Relaxed structures from a DFT study of interstitial H at the (-111) twin boundary in monoclinic HfO2

They can include metastable forms and reference structures, such as a clean host or a free molecule. Learned potentials proposed many of the starting structures, and made any amorphous part.

A periodic cell (120 Hf and 240 O atoms), relaxed in r2SCAN:
360
Lattice="10.2331 -6.5272 0 9.9524 6.5272 0 3.0351 1.2752 31.4417" pbc="T T T"
O 1.631 0.694 0.058
O 8.359 0.695 0.058
O 15.088 0.694 0.058
O 10 -2.745 0.284
O 6.497 3.783 0.283
O 13.224 3.782 0.284
Hf 9.929 -4.955 0.541
O 6.25 -0.589 0.485
O 12.979 -0.588 0.486
Hf 6.425 1.573 0.54
Hf 13.153 1.573 0.541
O 9.474 5.939 0.486
Hf 8.258 -1.395 0.751
Hf 14.987 -1.395 0.752
Hf 11.482 5.132 0.752
Hf 5.046 -2.084 1.155
Hf 11.775 -2.084 1.154
Hf 8.27 4.444 1.157
O 6.967 -2.954 1.251
O 13.697 -2.954 1.252
Hf 3.246 1.531 1.265
Hf 9.975 1.531 1.265
Hf 16.703 1.531 1.266
O 10.191 3.574 1.251
O 3.459 -0.63 1.599
O 10.188 -0.63 1.598
O 16.916 -0.63 1.6
O 11.495 -4.103 1.849
O 7.99 2.425 1.85
O 14.719 2.424 1.85
O 8.713 -4.916 2.167
O 5.209 1.61 2.165
O 11.938 1.612 2.166
O 7.983 -0.945 2.809
O 14.712 -0.944 2.811
O 11.206 5.582 2.811
O 5.204 -1.778 3.195
O 11.933 -1.778 3.194
O 8.428 4.75 3.196
O 3.011 1.322 3.436
O 9.739 1.322 3.436
O 16.468 1.322 3.437
Hf 3.19 -0.865 3.724
Hf 9.92 -0.865 3.722
Hf 16.648 -0.864 3.726
O 9.761 -2.905 3.844
O 6.257 3.622 3.843
O 12.986 3.623 3.845
Hf 11.711 -3.822 3.995
Hf 8.206 2.704 3.996
Hf 14.935 2.705 3.997
Hf 8.468 -4.464 4.168
Hf 4.964 2.063 4.165
Hf 11.693 2.063 4.166
O 10.415 -5.351 4.339
O 6.91 1.176 4.34
O 13.64 1.177 4.34
Hf 6.725 -0.857 4.42
Hf 13.454 -0.856 4.42
Hf 9.947 5.672 4.423
O 6.954 -3.048 4.733
O 13.683 -3.048 4.732
O 10.179 3.479 4.732
O 4.732 0.037 4.931
O 11.461 0.037 4.928
O 18.189 0.038 4.933
O 8.647 -0.755 5.314
O 15.376 -0.755 5.317
O 11.871 5.775 5.316
O 11.503 -3.368 5.986
O 7.998 3.163 5.985
O 14.728 3.161 5.988
O 8.699 -4.186 6.357
O 5.195 2.339 6.353
O 11.926 2.34 6.355
O 6.476 -1.082 6.57
O 13.205 -1.081 6.57
O 9.699 5.447 6.572
Hf 6.713 -3.274 6.883
Hf 13.443 -3.274 6.878
Hf 9.938 3.253 6.878
O 3.02 1.218 6.998
O 9.747 1.218 6.989
O 16.475 1.217 6.994
Hf 4.967 0.325 7.125
Hf 11.698 0.327 7.127
Hf 18.421 0.328 7.136
Hf 1.721 -0.335 7.32
Hf 8.451 -0.335 7.316
Hf 15.178 -0.336 7.322
O 3.669 -1.227 7.448
O 10.397 -1.226 7.446
O 17.126 -1.228 7.453
Hf 10.207 -3.26 7.567
Hf 6.703 3.264 7.567
Hf 13.433 3.265 7.569
O 10.444 -5.455 7.877
O 6.941 1.072 7.875
O 13.675 1.073 7.878
O 14.951 -2.352 8.089
O 8.222 -2.349 8.091
O 11.446 4.178 8.09
O 12.147 -3.165 8.457
O 8.643 3.355 8.458
O 15.371 3.357 8.466
O 4.774 0.74 9.13
O 11.498 0.747 9.121
O 18.217 0.75 9.137
O 15.418 -0.051 9.515
O 1.958 -0.048 9.513
O 8.684 -0.049 9.508
O 9.969 -3.487 9.713
O 6.465 3.041 9.715
O 13.188 3.038 9.713
Hf 6.694 0.838 10.025
Hf 20.142 0.848 10.022
Hf 13.436 0.855 10.033
O 6.507 -1.191 10.12
O 13.241 -1.183 10.114
O 9.729 5.343 10.101
Hf 8.453 -2.072 10.281
Hf 15.185 -2.074 10.282
Hf 11.677 4.454 10.277
Hf 11.944 -2.712 10.448
Hf 8.433 3.816 10.448
Hf 15.162 3.79 10.467
O 13.891 -3.637 10.593
O 10.381 2.898 10.6
O 17.121 2.898 10.608
Hf 3.501 0.852 10.718
Hf 10.226 0.855 10.709
Hf 16.932 0.865 10.744
O 10.41 -1.333 11.012
O 17.138 -1.324 11.017
O 13.635 5.193 11.008
O 11.721 -4.761 11.246
O 8.212 1.766 11.248
O 14.941 1.772 11.258
O 5.442 0.936 11.642
O 12.144 0.936 11.61
O 18.89 0.937 11.635
O 14.952 -1.653 12.283
O 8.215 -1.597 12.279
O 11.432 4.916 12.274
O 12.169 -2.434 12.593
O 8.653 4.091 12.593
O 15.374 4.093 12.617
O 3.242 0.62 12.843
O 9.957 0.618 12.844
O 16.683 0.624 12.873
O 9.974 -3.578 13.193
Hf 10.173 -1.541 13.182
Hf 16.908 -1.533 13.182
O 6.457 2.945 13.207
O 13.16 2.949 13.168
Hf 13.398 4.985 13.171
Hf 11.893 -4.458 13.28
Hf 8.376 2.071 13.283
Hf 15.099 2.099 13.415
Hf 5.166 1.395 13.697
Hf 11.891 1.376 13.657
Hf 18.635 1.389 13.673
O 13.851 0.531 13.845
Hf 6.992 -1.587 13.894
Hf 13.724 -1.572 13.894
Hf 10.225 4.943 13.9
O 7.169 0.586 13.986
O 20.646 0.581 13.953
O 16.992 2.776 14.099
O 13.659 -3.803 14.175
O 10.143 2.736 14.161
O 5.056 -0.72 14.42
O 11.77 -0.719 14.396
O 18.536 -0.704 14.387
O 15.634 -1.304 14.749
O 12.135 5.204 14.741
O 8.888 -1.344 14.766
O 12.044 2.195 15.532
O 14.838 2.771 15.485
O 5.331 2.227 15.567
O 18.802 2.201 15.559
O 11.584 -3.272 15.806
O 8.082 3.267 15.79
O 6.858 -1.955 16.094
O 13.686 -1.93 16.092
O 10.192 4.578 16.097
O 10.248 0.341 16.24
O 16.998 0.343 16.224
O 3.525 0.39 16.22
Hf 16.866 2.395 16.338
Hf 13.606 -4.065 16.386
Hf 10.114 2.426 16.37
Hf 11.721 -1.145 16.542
Hf 18.474 -1.138 16.545
Hf 5.035 -0.98 16.589
Hf 11.662 5.972 16.742
Hf 8.432 -0.553 16.751
Hf 15.164 -0.537 16.759
O 19.919 0.306 16.949
Hf 10.155 -4.149 17.05
O 13.176 0.311 16.952
O 6.442 0.36 17.024
Hf 13.394 2.349 16.988
Hf 6.654 2.437 17.044
O 9.859 -1.961 17.341
O 16.603 -1.946 17.347
O 13.173 4.544 17.263
O 12.068 -5.032 17.578
O 8.559 1.5 17.564
O 15.313 1.514 17.606
O 11.359 2.52 17.953
O 18.073 2.514 17.972
O 4.609 2.554 17.981
O 12.074 -1.71 18.516
O 8.573 4.823 18.519
O 15.312 4.822 18.515
O 8.142 -0.853 18.893
O 14.871 -0.848 18.898
O 11.395 5.643 18.865
O 10.348 -3.938 19.204
O 6.84 2.598 19.202
O 13.567 2.588 19.176
Hf 13.357 4.753 19.446
Hf 10.118 -1.75 19.474
Hf 16.847 -1.742 19.483
O 3.607 0.292 19.498
O 10.324 0.299 19.519
O 17.055 0.299 19.539
Hf 11.871 -5.359 19.708
Hf 8.354 1.176 19.71
Hf 15.083 1.184 19.717
Hf 4.865 1.859 19.907
Hf 11.597 1.857 19.896
Hf 18.323 1.857 19.907
O 13.135 -3.809 20.116
Hf 6.628 -1.767 20.13
Hf 13.352 -1.766 20.125
O 9.637 2.722 20.097
O 16.365 2.726 20.124
Hf 9.855 4.756 20.121
O 6.386 0.419 20.441
O 13.114 0.42 20.441
O 19.854 0.408 20.43
O 8.606 -2.647 20.678
O 15.33 -2.646 20.68
O 11.833 3.873 20.67
O 11.415 -1.819 21.037
O 7.917 4.7 21.037
O 14.631 4.702 21.027
O 8.571 0.695 21.696
O 15.299 0.688 21.706
O 11.801 7.21 21.695
O 18.102 1.548 22.076
O 4.639 1.552 22.074
O 11.368 1.551 22.072
O 6.858 -1.553 22.288
O 13.587 -1.553 22.289
O 10.088 4.971 22.285
Hf 6.625 0.637 22.592
Hf 13.353 0.634 22.593
Hf 20.085 0.631 22.588
O 10.325 -3.852 22.673
O 6.817 2.678 22.676
O 13.549 2.676 22.672
Hf 8.369 -2.96 22.859
Hf 15.096 -2.957 22.861
Hf 11.594 3.567 22.856
Hf 11.62 -2.307 23.025
Hf 8.118 4.22 23.026
Hf 14.843 4.221 23.021
O 9.664 -1.415 23.204
O 16.395 -1.415 23.207
O 12.891 5.111 23.206
Hf 3.132 0.626 23.288
Hf 9.86 0.628 23.287
Hf 16.588 0.627 23.289
O 13.128 -3.712 23.593
O 9.624 2.815 23.592
O 16.353 2.816 23.591
O 5.115 -0.287 23.803
O 11.842 -0.288 23.805
O 18.576 -0.29 23.804
O 7.913 0.57 24.178
O 14.64 0.572 24.182
O 21.37 0.569 24.177
O 15.302 -3.439 24.848
O 11.798 3.087 24.845
O 18.526 3.089 24.847
O 11.383 -2.614 25.204
O 7.879 3.912 25.205
O 14.608 3.913 25.202
O 3.368 0.846 25.439
O 10.096 0.847 25.438
O 16.826 0.846 25.438
Hf 13.363 -3.497 25.759
O 6.849 -1.46 25.77
O 13.577 -1.46 25.771
Hf 9.859 3.029 25.758
Hf 16.587 3.03 25.757
O 10.074 5.067 25.77
Hf 11.618 -0.593 25.976
Hf 18.347 -0.594 25.976
Hf 14.842 5.933 25.975
Hf 8.127 0.088 26.167
Hf 14.855 0.088 26.168
Hf 11.351 6.615 26.167
Hf 9.868 -3.513 26.415
O 6.157 0.966 26.352
O 12.886 0.966 26.355
O 19.615 0.966 26.352
Hf 6.363 3.014 26.415
Hf 13.092 3.014 26.413
O 9.643 -1.325 26.686
O 16.372 -1.326 26.686
O 12.867 5.201 26.685
O 11.841 -4.409 26.989
O 8.336 2.118 26.989
O 15.065 2.119 26.988
O 14.636 -3.558 27.367
O 11.132 2.968 27.366
O 17.86 2.968 27.366
O 11.865 -1.263 27.911
O 18.594 -1.262 27.911
O 15.089 5.265 27.911
O 7.914 -0.229 28.305
O 14.643 -0.229 28.307
O 11.139 6.298 28.305
O 10.108 -3.304 28.547
O 6.603 3.223 28.547
O 13.332 3.223 28.546
Hf 9.828 -1.119 28.847
Hf 16.557 -1.119 28.848
Hf 13.053 5.408 28.847
O 3.306 0.949 28.935
O 10.034 0.949 28.934
O 16.763 0.949 28.934
Hf 8.044 1.81 29.131
Hf 14.772 1.811 29.131
Hf 21.501 1.811 29.131
Hf 4.742 2.401 29.343
Hf 11.471 2.402 29.341
Hf 18.199 2.401 29.342
Hf 13.094 -1.163 29.509
Hf 9.59 5.364 29.508
Hf 16.318 5.364 29.508
O 6.214 0.909 29.661
O 12.942 0.91 29.661
O 19.671 0.91 29.66
O 13.021 -3.321 29.793
O 9.516 3.206 29.793
O 16.244 3.206 29.793
O 8.391 -1.968 30.105
O 15.12 -1.968 30.107
O 11.615 4.557 30.103
O 11.146 -0.961 30.333
O 17.875 -0.96 30.334
O 14.37 5.566 30.334
O 7.551 2.595 31.14
O 14.28 2.595 31.14
O 21.008 2.595 31.14

A periodic cell (1 H, 120 Hf and 240 O atoms, charge -1), relaxed in r2SCAN:
361
Lattice="10.2331 -6.5272 0 9.9524 6.5272 0 3.0351 1.2752 31.4417" pbc="T T T"
O 1.636 0.703 0.043
O 8.365 0.704 0.043
O 15.094 0.703 0.043
O 10.003 -2.735 0.27
O 6.501 3.792 0.27
O 13.228 3.792 0.269
Hf 9.933 -4.945 0.525
O 6.254 -0.578 0.466
O 12.984 -0.578 0.469
Hf 6.43 1.583 0.525
Hf 13.158 1.582 0.525
O 9.477 5.949 0.467
Hf 8.264 -1.384 0.735
Hf 14.993 -1.384 0.737
Hf 11.487 5.143 0.736
Hf 5.052 -2.075 1.136
Hf 11.78 -2.075 1.135
Hf 8.275 4.453 1.138
O 6.973 -2.944 1.234
O 13.701 -2.944 1.235
Hf 3.251 1.541 1.249
Hf 9.98 1.542 1.25
Hf 16.708 1.541 1.249
O 10.195 3.584 1.234
O 3.464 -0.619 1.581
O 10.193 -0.619 1.581
O 16.921 -0.62 1.583
O 11.499 -4.094 1.829
O 7.994 2.434 1.832
O 14.723 2.433 1.83
O 8.716 -4.907 2.148
O 5.213 1.622 2.148
O 11.941 1.623 2.148
O 7.985 -0.935 2.789
O 14.714 -0.937 2.792
O 11.207 5.59 2.79
O 5.207 -1.773 3.174
O 11.936 -1.772 3.174
O 8.43 4.756 3.176
O 3.012 1.332 3.416
O 9.741 1.331 3.418
O 16.47 1.331 3.418
Hf 3.19 -0.857 3.706
Hf 9.921 -0.858 3.706
Hf 16.649 -0.856 3.709
O 9.762 -2.897 3.823
O 6.259 3.632 3.829
O 12.987 3.632 3.828
Hf 11.711 -3.814 3.978
Hf 8.209 2.713 3.982
Hf 14.936 2.714 3.98
Hf 8.469 -4.457 4.152
Hf 4.965 2.071 4.15
Hf 11.692 2.072 4.152
O 10.415 -5.343 4.313
O 6.912 1.184 4.318
O 13.639 1.184 4.314
Hf 6.726 -0.848 4.402
Hf 13.453 -0.847 4.404
Hf 9.947 5.679 4.406
O 6.955 -3.04 4.715
O 13.685 -3.039 4.713
O 10.18 3.488 4.715
O 4.733 0.044 4.902
O 11.463 0.044 4.904
O 18.189 0.043 4.911
O 8.646 -0.746 5.291
O 15.375 -0.737 5.296
O 11.867 5.788 5.291
O 11.501 -3.365 5.961
O 8 3.163 5.968
O 14.727 3.157 5.967
O 8.698 -4.189 6.331
O 5.197 2.34 6.333
O 11.925 2.342 6.335
O 6.475 -1.072 6.546
O 13.204 -1.073 6.548
O 9.699 5.452 6.552
Hf 6.709 -3.269 6.866
Hf 13.44 -3.269 6.86
Hf 9.933 3.256 6.87
O 3.013 1.226 6.976
O 9.745 1.221 6.971
O 16.477 1.225 6.994
Hf 4.963 0.33 7.107
Hf 11.695 0.331 7.112
Hf 18.42 0.332 7.124
Hf 1.716 -0.332 7.303
Hf 8.449 -0.334 7.304
Hf 15.177 -0.334 7.308
O 3.658 -1.225 7.399
O 10.394 -1.225 7.409
O 17.124 -1.226 7.416
Hf 10.202 -3.257 7.548
Hf 6.704 3.27 7.556
Hf 13.429 3.273 7.554
O 10.44 -5.45 7.859
O 6.942 1.076 7.865
O 13.678 1.078 7.86
O 8.218 -2.352 8.059
O 14.948 -2.347 8.061
O 11.444 4.18 8.069
O 12.136 -3.143 8.427
O 8.642 3.368 8.444
O 15.364 3.398 8.44
O 4.759 0.713 9.093
O 11.494 0.744 9.095
O 18.222 0.722 9.125
O 1.945 -0.055 9.481
O 8.69 -0.08 9.473
O 15.423 -0.064 9.498
O 9.969 -3.491 9.691
O 6.459 3.049 9.686
O 13.19 3.042 9.69
Hf 6.689 0.846 10.012
Hf 20.138 0.836 10.013
Hf 13.431 0.856 10.014
O 13.242 -1.177 10.111
O 9.729 5.335 10.118
O 6.509 -1.179 10.169
Hf 8.454 -2.083 10.271
Hf 15.181 -2.08 10.269
Hf 11.675 4.455 10.273
Hf 11.939 -2.714 10.429
O 13.859 -3.63 10.514
O 17.107 2.879 10.537
Hf 8.434 3.784 10.466
Hf 15.159 3.785 10.456
O 10.393 2.892 10.571
Hf 3.481 0.863 10.689
Hf 10.209 0.855 10.689
Hf 16.931 0.855 10.736
O 10.419 -1.329 10.995
O 17.143 -1.34 11.013
O 13.638 5.194 10.998
O 11.716 -4.766 11.239
O 8.219 1.746 11.19
O 14.942 1.763 11.233
O 5.366 1.083 11.546
O 12.139 0.949 11.576
O 18.89 0.954 11.627
O 8.266 -1.76 12.266
O 14.968 -1.734 12.279
O 11.437 4.913 12.264
O 12.178 -2.445 12.576
O 8.652 4.045 12.598
O 15.376 4.067 12.601
O 3.244 0.599 12.824
O 9.975 0.599 12.82
O 16.687 0.602 12.849
O 13.172 2.935 13.15
O 10.002 -3.598 13.225
Hf 10.187 -1.563 13.163
Hf 16.924 -1.566 13.171
Hf 13.389 4.965 13.174
Hf 11.901 -4.468 13.289
O 6.51 2.918 13.3
Hf 8.379 1.957 13.37
Hf 15.111 2.072 13.408
O 7.016 0.385 13.451
Hf 5.174 1.337 13.63
Hf 11.91 1.364 13.622
Hf 18.643 1.373 13.677
O 13.852 0.501 13.773
Hf 6.979 -1.615 13.852
Hf 13.735 -1.594 13.892
O 20.649 0.564 13.947
Hf 10.211 4.919 13.887
O 17.005 2.733 14.094
O 10.197 2.777 14.124
O 13.679 -3.813 14.161
O 5.025 -0.757 14.441
O 11.775 -0.728 14.395
O 18.53 -0.733 14.4
O 8.888 -1.257 14.726
O 15.645 -1.285 14.735
O 12.12 5.179 14.743
O 8.302 1.469 15.384
O 5.397 2.163 15.529
O 12.073 2.158 15.507
O 14.851 2.708 15.451
O 18.819 2.203 15.558
O 11.621 -3.292 15.766
H 8.01 3.642 16.013
O 13.734 -1.952 16.089
O 6.863 -1.911 16.053
O 10.14 4.557 16.094
O 3.525 0.384 16.2
O 17.001 0.384 16.212
Hf 10.131 2.368 16.297
Hf 16.878 2.439 16.326
Hf 13.656 -4.081 16.356
O 10.404 0.323 16.43
Hf 11.766 -1.177 16.548
Hf 18.49 -1.019 16.611
Hf 5.077 -0.93 16.61
Hf 8.47 -0.379 16.628
Hf 15.187 -0.524 16.748
Hf 11.678 5.96 16.722
O 13.236 0.303 16.931
Hf 10.186 -4.103 17.036
O 19.973 0.339 16.96
Hf 13.405 2.343 16.982
Hf 6.733 2.439 16.998
O 6.471 0.387 17.13
O 13.21 4.554 17.248
O 9.873 -1.961 17.301
O 16.617 -1.928 17.349
O 12.107 -5.011 17.568
O 15.339 1.548 17.614
O 8.652 1.685 17.71
O 4.677 2.537 17.935
O 11.403 2.506 17.933
O 18.088 2.526 17.965
O 12.095 -1.69 18.517
O 15.343 4.809 18.509
O 8.584 4.878 18.542
O 8.182 -0.795 18.877
O 14.89 -0.828 18.902
O 11.418 5.652 18.852
O 10.371 -3.92 19.189
O 6.843 2.632 19.204
O 13.594 2.608 19.177
Hf 10.12 -1.709 19.426
Hf 13.384 4.762 19.435
Hf 16.854 -1.729 19.481
O 3.638 0.303 19.473
O 17.076 0.321 19.528
O 10.35 0.32 19.576
Hf 11.896 -5.339 19.678
Hf 8.373 1.214 19.715
Hf 15.109 1.212 19.709
Hf 4.894 1.877 19.877
Hf 11.612 1.885 19.873
Hf 18.344 1.882 19.89
O 13.169 -3.792 20.076
Hf 6.669 -1.731 20.105
Hf 13.365 -1.743 20.124
O 9.673 2.759 20.143
O 16.393 2.751 20.133
Hf 9.879 4.781 20.124
O 6.408 0.441 20.441
O 13.134 0.444 20.439
O 19.878 0.433 20.423
O 8.631 -2.618 20.66
O 15.34 -2.629 20.682
O 11.869 3.902 20.672
O 11.429 -1.819 21.021
O 18.162 -1.798 21.042
O 14.661 4.732 21.017
O 8.586 0.727 21.72
O 15.32 0.705 21.702
O 11.824 7.24 21.68
O 4.658 1.57 22.065
O 11.396 1.574 22.087
O 18.123 1.568 22.07
O 6.884 -1.528 22.28
O 13.603 -1.53 22.285
O 10.111 4.997 22.283
Hf 6.643 0.66 22.586
Hf 13.367 0.659 22.581
Hf 20.104 0.655 22.571
O 10.341 -3.832 22.671
O 6.832 2.701 22.675
O 13.575 2.7 22.666
Hf 8.387 -2.938 22.841
Hf 15.111 -2.939 22.848
Hf 11.614 3.587 22.842
Hf 11.633 -2.283 23.001
Hf 8.134 4.242 23.016
Hf 14.866 4.245 22.999
O 9.682 -1.393 23.2
O 16.409 -1.395 23.211
O 12.913 5.132 23.197
Hf 3.151 0.647 23.269
Hf 16.606 0.648 23.276
Hf 9.879 0.653 23.281
O 13.143 -3.691 23.581
O 9.641 2.84 23.589
O 16.372 2.837 23.58
O 5.135 -0.269 23.798
O 11.862 -0.273 23.802
O 18.594 -0.27 23.797
O 7.926 0.597 24.184
O 14.657 0.598 24.176
O 21.388 0.589 24.165
O 15.315 -3.425 24.841
O 11.814 3.107 24.838
O 18.54 3.111 24.836
O 11.398 -2.599 25.198
O 7.893 3.93 25.202
O 14.624 3.929 25.194
O 3.383 0.865 25.428
O 10.115 0.867 25.436
O 16.843 0.866 25.432
Hf 13.374 -3.48 25.743
Hf 9.872 3.048 25.746
Hf 16.6 3.049 25.741
O 6.863 -1.441 25.765
O 13.593 -1.443 25.762
O 10.088 5.086 25.761
Hf 11.632 -0.577 25.961
Hf 18.36 -0.576 25.961
Hf 14.854 5.95 25.96
Hf 11.365 6.633 26.148
Hf 8.14 0.107 26.156
Hf 14.869 0.106 26.152
O 12.899 0.982 26.349
O 19.629 0.984 26.342
Hf 9.881 -3.495 26.399
O 6.168 0.983 26.353
Hf 6.375 3.031 26.403
Hf 13.107 3.031 26.399
O 9.655 -1.309 26.675
O 16.383 -1.309 26.676
O 12.88 5.218 26.673
O 11.854 -4.395 26.978
O 8.349 2.135 26.982
O 15.079 2.134 26.979
O 14.645 -3.539 27.358
O 11.144 2.989 27.357
O 17.871 2.986 27.356
O 11.876 -1.251 27.899
O 18.604 -1.248 27.899
O 15.099 5.277 27.899
O 7.925 -0.216 28.3
O 14.654 -0.216 28.297
O 11.149 6.311 28.293
O 10.119 -3.29 28.534
O 6.613 3.238 28.537
O 13.343 3.237 28.535
Hf 9.837 -1.108 28.833
Hf 16.565 -1.106 28.834
Hf 13.061 5.42 28.831
O 3.317 0.961 28.92
O 10.046 0.961 28.92
O 16.774 0.961 28.921
Hf 8.053 1.822 29.117
Hf 14.782 1.823 29.115
Hf 21.511 1.822 29.114
Hf 4.751 2.414 29.327
Hf 11.48 2.415 29.326
Hf 18.209 2.415 29.326
Hf 13.102 -1.151 29.493
Hf 9.599 5.377 29.493
Hf 16.325 5.376 29.493
O 6.221 0.922 29.647
O 12.95 0.922 29.647
O 19.679 0.922 29.645
O 13.029 -3.31 29.78
O 9.524 3.217 29.78
O 16.253 3.217 29.78
O 8.4 -1.957 30.095
O 15.128 -1.953 30.098
O 11.623 4.572 30.093
O 11.154 -0.949 30.319
O 17.883 -0.949 30.319
O 14.377 5.577 30.319
O 7.557 2.608 31.124
O 14.285 2.607 31.124
O 21.013 2.608 31.123
